We ran r²SCAN on hexagonal Ti2Ga in #194 and found that its elastic constant C33 is 239.6 GPa, its elastic constant C44 is 75.86 GPa, its Poisson's ratio (Hill average) is 0.267, its longitudinal speed of sound in a polycrystal is 6.266 km/s, its transverse speed of sound in a polycrystal is 3.534 km/s and its elastic Debye temperature is 464.7 K.
When tetragonal CdIn2SiP4 in #121 is calculated with PBEsol, the elastic constant C33 is 99.63 GPa, the elastic constant C44 is 47.71 GPa, the highest zone-centre vibration of the computed cell is 452.0 cm⁻¹, the Poisson's ratio (Hill average) is 0.293, the longitudinal speed of sound in a polycrystal is 5.220 km/s and the transverse speed of sound in a polycrystal is 2.826 km/s.
When SrMgZn2Ge2 in P-3m1 is calculated with HSE06, the elastic constant C33 is 59.07 GPa, the elastic constant C44 is 26.80 GPa, the Poisson's ratio (Hill average) is 0.294, the longitudinal speed of sound in a polycrystal is 4.137 km/s, the transverse speed of sound in a polycrystal is 2.233 km/s and the elastic Debye temperature is 268.4 K.
When hexagonal YZnGa in #186 is calculated with HSE12, the elastic constant C33 is 129.3 GPa, the elastic constant C44 is 79.42 GPa, the Poisson's ratio (Hill average) is 0.168, the longitudinal speed of sound in a polycrystal is 5.216 km/s, the transverse speed of sound in a polycrystal is 3.294 km/s and the elastic Debye temperature is 396.2 K.